DFT results

F on O's site in Zn4P6ON12 in I-43m was studied in r2SCAN with HSE06 band edges (remark: further charges may be stable), where its (1+/1-) CTL above the VBM equals 3.14 eV and its (1+/1-) CTL below the CBM equals 1.50 eV. Within DFT-HSE06, a Mg-site vacancy in SrMgGe in Pnma, no. 62 is found to have a (0/1-) CTL above the VBM of 0.00 eV, a (0/1-) CTL below the CBM of 0.39 eV, a (1-/2-) CTL above the VBM of 0.03 eV and a (1-/2-) CTL below the CBM of 0.36 eV.